Computed values

* MoB [I41/amd], at 6 GPa: r²SCAN+SOC near-Fermi-level density of states (DOS, window half-width ≈ 0.2 eV) 0.304 states/eV per atom
* PtAuF4 [C2/m]: PBEsol (remark: doubtful) near-Fermi-level density of states (DOS, window half-width ≈ 0.2 eV) 0.872 states/eV per atom
* Mo2PtS6 [P-3m1]: rev-vdW-DF2 near-Fermi-level density of states (DOS, window half-width ≈ 0.2 eV) 0.290 states/eV per atom
* scandium hafnium tantalum carbide ScHf2TaC4 [#10]: r2SCAN near-Fermi-level density of states (DOS, window half-width ≈ 0.2 eV) 0.135 states/eV per atom
* tin oxide Sn4O5 [#12]: PBEsol near-Fermi-level density of states (DOS, window half-width ≈ 0.2 eV) 0.152 states/eV per atom
* Sc4PdAg2Ga intermetallic [#166]: WC near-Fermi-level density of states (DOS, window half-width ≈ 0.2 eV) 0.829 states/eV per atom
* Co3CuTi2 [P3m1], at 4.5 GPa: PBEsol near-Fermi-level density of states (DOS, window half-width ≈ 0.2 eV) 1.177 states/eV per atom, DOS spin polarization near EF -32.39 %
* yttrium iron carbide YFeC2 [#38]: HSE06 near-Fermi-level density of states (DOS, window half-width ≈ 0.2 eV) 0.194 states/eV per atom, DOS spin polarization near EF -11.20 %, maximum site-projected spin moment 2.075 μ_B
* AsHfPZr [#187]: TM near-Fermi-level density of states (DOS, window half-width ≈ 0.2 eV) 0.243 states/eV per atom
* hafnium niobium fluoride HfNbF6 [#225], -0.5% biaxial strain in the (111) plane: LDA near-Fermi-level density of states (DOS, window half-width ≈ 0.2 eV) 1.262 states/eV per atom
* molybdenum silicide MoSi [#198]: HSEsol near-Fermi-level density of states (DOS, window half-width ≈ 0.2 eV) 0.436 states/eV per atom
* CSbTi6 [#148]: optB88-vdW near-Fermi-level density of states (DOS, window half-width ≈ 0.2 eV) 0.695 states/eV per atom
* strontium platinum silver antimonide Sr2Pt4AgSb3 [#115], -4.5% uniaxial strain along [001], other dimensions held: rVV10 (remark: doubtful) near-Fermi-level density of states (DOS, window half-width ≈ 0.2 eV) 0.368 states/eV per atom
* YCu2GeP [I4mm]: HSE06 near-Fermi-level density of states (DOS, window half-width ≈ 0.2 eV) 0.308 states/eV per atom
* CaMg6Pr intermetallic [#187]: HISS near-Fermi-level density of states (DOS, window half-width ≈ 0.2 eV) 0.512 states/eV per atom, DOS spin polarization near EF 3.59 %, maximum site-projected spin moment 2.252 μ_B
* AlAsInSb [#123]: OFR2 near-Fermi-level density of states (DOS, window half-width ≈ 0.2 eV) 0.552 states/eV per atom, avg. Fermi velocity vF 6.937 10⁵ m/s
* tungsten digermanide [#139], +1.2% biaxial strain in the (110) plane: PBEsol near-Fermi-level density of states (DOS, window half-width ≈ 0.2 eV) 0.306 states/eV per atom, avg. Fermi velocity vF 4.643 10⁵ m/s, strain energy 6.051 meV per atom, mean biaxial stress (tension positive) 5.314 GPa
* LuCoAl2 intermetallic [#63]: PBEsol+U near-Fermi-level density of states (DOS, window half-width ≈ 0.2 eV) 0.668 states/eV per atom
* strontium palladium arsenide Sr2Pd4As3 [#119], +1% biaxial strain in the (001) plane, other dimensions held: PBEsol near-Fermi-level density of states (DOS, window half-width ≈ 0.2 eV) 0.440 states/eV per atom, strain energy 2.382 meV per atom, mean biaxial stress (tension positive) 1.972 GPa
* Nb5Au intermetallic [#12]: HSE06 near-Fermi-level density of states (DOS, window half-width ≈ 0.2 eV) 0.726 states/eV per atom
* Ta2P [I4/mcm]: PBEsol near-Fermi-level density of states (DOS, window half-width ≈ 0.2 eV) 0.704 states/eV per atom, shear modulus (VRH average) 88.66 GPa, E_Hill 236.5 GPa, elastic tensor component C11 408.2 GPa, elastic tensor component C12 185.3 GPa, elastic tensor component C13 175.9 GPa
* Ru4Mo3 intermetallic [#139]: r²SCAN-L near-Fermi-level density of states (DOS, window half-width ≈ 0.2 eV) 1.276 states/eV per atom
* MnAu4Cd3 intermetallic [#139]: r2SCAN near-Fermi-level density of states (DOS, window half-width ≈ 0.2 eV) 0.250 states/eV per atom, DOS spin polarization near EF -3.90 %, maximum site-projected spin moment 4.178 μ_B
* magnesium iron iridium germanide Mg2FeIr4Ge3 [#115]: PBEsol+SOC near-Fermi-level density of states (DOS, window half-width ≈ 0.2 eV) 0.515 states/eV per atom, maximum site-projected spin moment 2.674 μ_B, largest absolute orbital contribution to an atom's magnetic moment 0.114 μ_B
* NiPd3InBi intermetallic [#156]: HSE06 near-Fermi-level density of states (DOS, window half-width ≈ 0.2 eV) 0.406 states/eV per atom
* zirconium gallium boride Zr2GaB [#166], -1% biaxial strain in the (11-20) plane: PBEsol near-Fermi-level density of states (DOS, window half-width ≈ 0.2 eV) 0.446 states/eV per atom, avg. Fermi velocity vF 4.772 10⁵ m/s, strain energy 2.469 meV per atom, mean biaxial stress (tension positive) -2.274 GPa
* Nd2Co2Al intermetallic [#71], at 5 GPa: r2SCAN near-Fermi-level density of states (DOS, window half-width ≈ 0.2 eV) 0.876 states/eV per atom, DOS spin polarization near EF 25.72 %, maximum site-projected spin moment 2.872 μ_B
* TiAu2Zn intermetallic [#123]: WC near-Fermi-level density of states (DOS, window half-width ≈ 0.2 eV) 0.657 states/eV per atom, avg. Fermi velocity vF 5.010 10⁵ m/s, DOS spin polarization near EF 16.53 %, maximum site-projected spin moment 0.557 μ_B
* Ru2NiAl2 [I4mm]: r2SCAN near-Fermi-level density of states (DOS, window half-width ≈ 0.2 eV) 0.977 states/eV per atom
* palladium niobium selenide PdNb2Se6 [#12], +0.75% biaxial strain in the (100) plane: r²SCAN+D3(BJ) near-Fermi-level density of states (DOS, window half-width ≈ 0.2 eV) 0.527 states/eV per atom, strain energy 0.491 meV per atom, mean biaxial stress (tension positive) 0.524 GPa
* cobalt disilicide [#140]: HSEsol near-Fermi-level density of states (DOS, window half-width ≈ 0.2 eV) 0.232 states/eV per atom
* TiAu4 intermetallic [#87], +1.5% uniaxial strain along [110]: HSE06 near-Fermi-level density of states (DOS, window half-width ≈ 0.2 eV) 0.304 states/eV per atom, strain energy 0.885 meV per atom, uniaxial stress (tension positive) 1.149 GPa